## amorphous gallium-zinc oxide (1:5 Ga:Zn), Zn atom (bonded to 4 O; 3.45 Å from the defect) at interstitial H (charge -1; as H on metal; nearest metals Zn at 1.6 Å, Zn at 1.7 Å, Ga at 3.3 Å, Zn at 3.4 Å and Zn at 3.5 Å)
HSE06 on r2SCAN geometries results
remark: such values missed their lab check; a learned potential made the glass; usually not the lowest form at this charge; includes a lasting rearrangement of the glass; the sign means little, as η is near 1
⁶⁷Zn quadrupolar coupling constant C_Q: 22.9 MHz

## amorphous indium-zinc oxide (1:2 In:Zn), Zn atom (bonded to 5 O at 1.95 to 2.45 Å), quenched, defect-free, sample ID 6
LAK on r2SCAN geometries results
remark: such values missed their lab check; a learned potential made the glass
⁶⁷Zn quadrupolar coupling constant C_Q: -22.7 MHz

## amorphous gallium-zinc oxide (2:1 Ga:Zn), Zn atom (bonded to 4 O; 3.19 Å from the defect) at interstitial H (charge -1; as a hydroxyl; nearest metals Ga at 2.5 Å, Ga at 2.5 Å, Ga at 2.6 Å, Ga at 3.0 Å and Ga at 3.1 Å)
LAK on r2SCAN geometries results
remark: such values missed their lab check; a learned potential made the glass; metals trap two of the electrons; includes a lasting rearrangement of the glass
⁶⁷Zn quadrupolar coupling constant C_Q: 16.2 MHz

## amorphous In-Ga-Zn-O (In:Ga:Zn = 2:1:2), Zn atom (neighbours O at 1.90, 1.97 and 1.99 Å; H at 1.84 Å; nearest metal In at 2.97 Å; 1.84 Å from the defect) at an O vacancy holding two H (charge +2; as one H on metal and a hydroxyl; the missing O was bonded to 3 In and 1 Zn; nearest metals Zn at 1.9 Å, In at 2.1 Å, In at 2.2 Å, Ga at 3.7 Å and In at 3.8 Å)
HSE06 on r2SCAN geometries results
remark: such values missed their lab check; a learned potential made the glass
⁶⁷Zn quadrupolar coupling constant C_Q: -24.1 MHz
asymmetry parameter of the nuclear quadrupole interaction: 0.82

## amorphous In-Zn oxide (In:Zn = 1:3), Zn atom (bonded to 4 O; 3.96 Å from the defect) at an O vacancy (charge +2; the missing O was bonded to 2 In and 1 Zn; nearest metals In at 2.4 Å, In at 2.4 Å, Zn at 2.7 Å, Zn at 3.0 Å and Zn at 3.4 Å)
r2SCAN results
remark: such values missed their lab check; a learned potential made the glass
⁶⁷Zn quadrupolar coupling constant C_Q: -21.2 MHz
asymmetry parameter of the nuclear quadrupole interaction: 0.49

## amorphous In-Ga-Zn-O (In:Ga:Zn = 1:2:1), Zn atom (bonded to 4 O; 3.45 Å from the defect) at an O vacancy (charge 0; the missing O was bonded to 2 Ga and 1 Zn; nearest metals Ga at 1.6 Å, Ga at 1.9 Å, Zn at 2.6 Å, Ga at 3.0 Å and Ga at 3.1 Å)
HSE06 on r2SCAN geometries results
remark: such values missed their lab check; a learned potential made the glass
⁶⁷Zn quadrupolar coupling constant C_Q: -39.0 MHz

## amorphous In-Ga-Zn-O (In:Ga:Zn = 10:1:1), Zn atom (bonded to 4 O; 3.17 Å from the defect) at an O vacancy with one H 2.6 Å away (charge -1; as H on metal; the missing O was bonded to 3 In; the metals nearest to the vacant site are In at 1.9 Å, In at 2.2 Å, In at 2.3 Å, In at 2.9 Å and Zn at 3.2 Å)
r2SCAN results
remark: such values missed their lab check; a learned potential made the glass; it may ionize in a larger cell; metals trap two of the electrons, and in HSE06 such forms are almost never as stable as charge +1
⁶⁷Zn quadrupolar coupling constant C_Q: -17.9 MHz
asymmetry parameter of the nuclear quadrupole interaction: 0.72

## amorphous In-Ga-Zn-O (In:Ga:Zn = 5:1:6), Zn atom (bonded to 4 O at 1.93 to 2.00 Å), quenched, defect-free, sample ID 5
r2SCAN with semicore states results
remark: such values missed their lab check; a learned potential made the glass
⁶⁷Zn quadrupolar coupling constant C_Q: 10.5 MHz

## amorphous In-Ga-Zn-O (In:Ga:Zn = 1:1:4), Zn atom (bonded to 3 O and 1 H; to 4 O without the defect; 1.57 Å from the defect) at an O vacancy holding one H (charge -1; as H on metal; the missing O was bonded to 1 In and 2 Zn; nearest metals Zn at 1.6 Å, Zn at 1.8 Å, In at 1.8 Å, Zn at 2.8 Å and In at 2.9 Å)
LAK on r2SCAN geometries results
remark: such values missed their lab check; a learned potential made the glass; metals trap two of the electrons, and in HSE06 such forms are almost never as stable as charge +1
⁶⁷Zn quadrupolar coupling constant C_Q: 20.6 MHz

## amorphous In-Ga-Zn-O (In:Ga:Zn = 1:3:6), Zn atom (bonded to 4 O; 2.34 Å from the defect) at interstitial H (charge +1; as a hydroxyl; nearest metals Zn at 2.3 Å, Zn at 2.4 Å, Zn at 2.5 Å, Zn at 2.6 Å and In at 2.8 Å)
r2SCAN results
remark: such values missed their lab check; a learned potential made the glass; includes a lasting rearrangement of the glass
⁶⁷Zn quadrupolar coupling constant C_Q: 18.5 MHz
asymmetry parameter of the nuclear quadrupole interaction: 0.79

## amorphous gallium-zinc oxide (1:2 Ga:Zn), Zn atom (neighbours O at 1.97, 2.02, 2.03 and 2.10 Å; nearest metal Ga at 2.86 Å; 3.79 Å from the defect) at an O vacancy (charge +2; the missing O was bonded to 1 Ga and 3 Zn; nearest metals Ga at 2.1 Å, Zn at 2.4 Å, Zn at 2.4 Å, Zn at 2.6 Å and Zn at 3.3 Å)
HSE06 on r2SCAN geometries results
remark: such values missed their lab check; a learned potential made the glass; includes a lasting rearrangement of the glass
⁶⁷Zn quadrupolar coupling constant C_Q: 18.3 MHz
asymmetry parameter of the nuclear quadrupole interaction: 0.67

## amorphous InGaZnO4 with a low mass density of 5.24 g cm⁻³, Zn atom (bonded to 4 O; 3.55 Å from the defect) at an O vacancy with one H 2.6 Å away (charge -1; as H on metal; the missing O was bonded to 2 In and 2 Zn; the metals nearest to the vacant site are In at 1.6 Å, In at 2.0 Å, Zn at 2.2 Å, Zn at 2.3 Å and Ga at 3.4 Å)
HSE06 on r2SCAN geometries results
remark: such values missed their lab check; a learned potential made the glass; metals trap two of the electrons, and in HSE06 such forms are almost never as stable as charge +1
⁶⁷Zn quadrupolar coupling constant C_Q: -39.5 MHz

## amorphous gallium-zinc oxide (1:1 Ga:Zn), Zn atom (bonded to 3 O; 3.96 Å from the defect) at an O vacancy (charge +2; the missing O was bonded to 2 Ga and 1 Zn; nearest metals Ga at 2.7 Å, Ga at 3.2 Å, Ga at 3.3 Å, Zn at 3.4 Å and Ga at 3.5 Å)
HSE06 on r2SCAN geometries results
remark: such values missed their lab check; a learned potential made the glass; includes a lasting rearrangement of the glass
⁶⁷Zn quadrupolar coupling constant C_Q: 49.3 MHz

## amorphous In-Ga-Zn-O (In:Ga:Zn = 3:1:2), Zn atom (bonded to 4 O; 3.95 Å from the defect) at interstitial H (charge -1; as H on metal; nearest metals In at 1.9 Å, In at 2.0 Å, Zn at 2.3 Å, Zn at 2.8 Å and In at 3.2 Å)
HSE06 on r2SCAN geometries results
remark: such values missed their lab check; a learned potential made the glass; usually not the lowest form at this charge
⁶⁷Zn quadrupolar coupling constant C_Q: -28.3 MHz

## amorphous In-Ga-Zn-O (In:Ga:Zn = 2:1:3), Zn atom (bonded to 4 O; 3.95 Å from the defect) at an O vacancy holding one H (charge +1; as H on metal; the missing O was bonded to 3 In; nearest metals In at 2.1 Å, In at 2.2 Å, In at 2.6 Å, Ga at 2.7 Å and Ga at 3.2 Å)
HSE06 on r2SCAN geometries results
remark: such values missed their lab check; a learned potential made the glass
⁶⁷Zn quadrupolar coupling constant C_Q: 12.8 MHz

## amorphous indium-zinc oxide (1:5 In:Zn), Zn atom (bonded to 4 O; 2.41 Å from the defect) at interstitial H (charge -1; as a hydroxyl; nearest metals Zn at 2.4 Å, Zn at 2.4 Å, Zn at 2.6 Å, Zn at 2.8 Å and In at 2.9 Å)
r2SCAN results
remark: such values missed their lab check; a learned potential made the glass; it may ionize in a larger cell; metals trap two of the electrons, and in HSE06 such forms are almost never as stable as charge +1
⁶⁷Zn quadrupolar coupling constant C_Q: -18.7 MHz
asymmetry parameter of the nuclear quadrupole interaction: 0.87

## amorphous In-Ga-Zn-O (In:Ga:Zn = 5:1:3), Zn atom (bonded to 5 O; 3.18 Å from the defect) at interstitial H (charge -1; as H on metal; nearest metals In at 1.8 Å, In at 1.9 Å, Zn at 2.8 Å, Ga at 2.9 Å and Zn at 3.2 Å)
r2SCAN results
remark: such values missed their lab check; a learned potential made the glass; usually not the lowest form at this charge
⁶⁷Zn quadrupolar coupling constant C_Q: -16.0 MHz
asymmetry parameter of the nuclear quadrupole interaction: 0.75

## amorphous In-Ga-Zn-O (In:Ga:Zn = 2:3:1), Zn atom (bonded to 4 O at 1.95 to 2.05 Å), quenched, defect-free, sample ID 7
LAK on r2SCAN geometries results
remark: such values missed their lab check; a learned potential made the glass
⁶⁷Zn quadrupolar coupling constant C_Q: -11.6 MHz

## amorphous indium-zinc oxide (5:1 In:Zn), Zn atom (bonded to 4 O; to 5 O without the defect; 2.84 Å from the defect) at interstitial H (charge +1; as a hydroxyl; nearest metals In at 2.6 Å, In at 2.6 Å, In at 2.6 Å, In at 2.8 Å and Zn at 2.8 Å)
r2SCAN results
remark: such values missed their lab check; a learned potential made the glass; includes a lasting rearrangement of the glass
⁶⁷Zn quadrupolar coupling constant C_Q: -22.2 MHz
asymmetry parameter of the nuclear quadrupole interaction: 0.25

## amorphous In-Ga-Zn-O (In:Ga:Zn = 1:1:2), Zn atom (bonded to 4 O; 2.73 Å from the defect) at interstitial H (charge -1; as H on metal; nearest metals Ga at 1.6 Å, In at 2.2 Å, Zn at 2.6 Å, Zn at 2.7 Å and Ga at 3.6 Å)
HSE06 on r2SCAN geometries results
remark: such values missed their lab check; a learned potential made the glass; usually not the lowest form at this charge; includes a lasting rearrangement of the glass
⁶⁷Zn quadrupolar coupling constant C_Q: -11.5 MHz

## amorphous In-Ga-Zn-O (In:Ga:Zn = 3:1:1), Zn atom (bonded to 5 O at 1.95 to 2.22 Å), quenched, defect-free, sample ID 7
LAK on r2SCAN geometries results
remark: such values missed their lab check; a learned potential made the glass; the sign means little, as η is near 1
⁶⁷Zn quadrupolar coupling constant C_Q: -17.3 MHz

## amorphous indium-zinc oxide (2:1 In:Zn), Zn atom (bonded to 4 O; 3.67 Å from the defect) at two interstitial H from a split H2 (charge 0; as one H on metal and a hydroxyl; the metals nearest to either H are Zn at 1.6 Å, Zn at 2.4 Å, In at 2.5 Å, Zn at 2.6 Å and In at 2.7 Å)
r2SCAN results
remark: such values missed their lab check; a learned potential made the glass; the sign means little, as η is near 1
⁶⁷Zn quadrupolar coupling constant C_Q: -19.9 MHz
asymmetry parameter of the nuclear quadrupole interaction: 0.98

## amorphous In-Zn oxide (In:Zn = 1:1), Zn atom (bonded to 4 O; 2.82 Å from the defect) at interstitial H (charge -1; as a hydroxyl; nearest metals Zn at 2.4 Å, Zn at 2.5 Å, Zn at 2.8 Å, Zn at 2.8 Å and Zn at 2.8 Å)
r2SCAN results
remark: such values missed their lab check; a learned potential made the glass; it may ionize in a larger cell; metals trap two of the electrons, and in HSE06 such forms are almost never as stable as charge +1
⁶⁷Zn quadrupolar coupling constant C_Q: 26.0 MHz
asymmetry parameter of the nuclear quadrupole interaction: 0.65